DFT results

| formula | symmetry | system | functional | result |
|---|---|---|---|---|
| monoclinic Cr8B3C | C2, #5 | - | r²SCAN | DOS within ~0.4 eV of EF 0.750 states/eV per atom; mixing energy relative to Cr2B and Cr2C in the Fddd structure -13.66 meV atom⁻¹ |
| Ti2Pt2NiCuZn2 | P-4m2 | - | OFR2 | DOS within ~0.4 eV of EF 0.691 states/eV per atom |
| orthorhombic Y-Rh-Pt compound Y5Rh2Pt | Fmmm, #69 | - | r²SCAN | DOS within ~0.4 eV of EF 0.773 states/eV per atom |
| monoclinic tantalum tungsten molybdenum silicide Ta2WMo2Si3 | C2/c, #15 | Hf_Ta defect, 1 in every 8 substituted | r²SCAN | DOS within ~0.4 eV of EF 0.470 states/eV per atom |